Calculated properties

rock-salt titanium mononitride, (001) slab, 16.8 Å film by vdW-DF => work function φ 2.80 eV [experiment: TiN (Fm-3m): work function = 3.74 eV]
Ni₅Li₄Ga (P4/m), (110) slab, 13.2 Å film by DFT (PBE) => computed bandgap 0.00 eV
Janus PtSSe (P3m1) by DFT-LDA (remark: doubtful) => average DOS within approximately ±0.2 eV of the Fermi level 0.180 states/eV per atom
NaLi₂N₃O₆ (Imm2) by r2SCAN meta-GGA => electron band mass 3.60 mₑ
AgTe₂Se (I4/mmm) by DFT (PBEsol) => ΔH_f -0.03 eV per atom
In₃AlGa₂S₃Se₃, free-standing 2D crystal by DFT-LDA (remark: doubtful: the cell and its end members may not have kept one structure) => mixing enthalpy ΔH_mix with respect to InGaSSe and InAlSSe in the same 2D structure -1.676 meV/atom
calcium diazenide (I4/mmm), (100) slab, 3.6 Å film by DFT (PBE) => work function φ 2.85 eV
TaMoAs₄ (P1) by optB88-vdW => computed bandgap 0.00 eV